## rhombohedral Bi3Mg4 (R3c)
PBE results
magnetic moment: 0.00 μB per atom

## tetragonal BiHoSe (P4/nmm)
r2SCAN results
remark: 4f moments left out
magnetic moment: 0.00 μB per atom

## cubic RhLi2H6 (Fm-3m)
r2SCAN results
magnetic moment: 0.00 μB per atom

## hexagonal BeNaSb (P-6m2)
HSE06 results
computed electronic band gap: 0.46 eV

## rhombohedral InMn2O4 (R3m)
r2SCAN+U results
V/N: 12.2 Å3/atom

## monoclinic Cr3F7 (C2/m)
r2SCAN+U results
enthalpy of formation: -2.81 eV per atom

## monoclinic Zr4NiS8 (P2_1/m)
r2SCAN results
V/N: 21.1 Å3/atom

## tetragonal Au2BaAs2 (I4/mmm)
r2SCAN results
V/N: 23.5 Å3/atom

## Na3MoO3N (Pmn21)
PBE results
enthalpy of formation: -1.58 eV per atom

## tetragonal Tl2Pd (I4/mcm)
r2SCAN results
enthalpy of formation: -0.17 eV per atom

## tetragonal U2N2Te (I4/mmm)
r2SCAN+rVV10 results
density: 10.96 g/cm³
E_coh: 6.50 eV per atom
experiment: density 10.64 g/cm³ ((Na0.25Bi0.75)2O2Cl type, X-ray density)

## rhombohedral Ni2RbS3 (R-3m)
r2SCAN results
enthalpy of formation: -0.75 eV per atom